amorphous SiO₂ surface carrying 2.1 × 10¹⁴ OSi(CH3)3/cm² and 2.1 × 10¹⁴ OH/cm², band of the rock of CH3 bonded to Si (mixed with the antisymmetric Si-C stretch of CH3 bonded to Si; the 2nd highest in wavenumber of 3 such; 6 modes per cell), 1.5 nm² cell by r2SCAN+rVV10 (remark: one small patch, and a learned potential made the glass) => share of the named motion in the band 60 %
Si₂₈B₂₄N₅₄C₈H₁₀ model of amorphous SiBCN with 8 at.% hydrogen, one CO2 molecule, at one cell's bottleneck, in a ring of 5 Si, 4 B, 1 C and 8 N atoms, centred 1.32 Å from the nearest atom of the undisturbed glass, closest contact O to H 2.04 Å by r2SCAN on r2SCAN+rVV10 geometries (remark: not checked against measurements; the glass is a bond-switching model; for the intact gas, which may also react with the glass) => barrier to permeation (highest point of the easiest path through the glass, relative to the free gas) 1.10 eV, barrier to diffusion (highest point of the easiest path through the glass, relative to the lowest site) 1.30 eV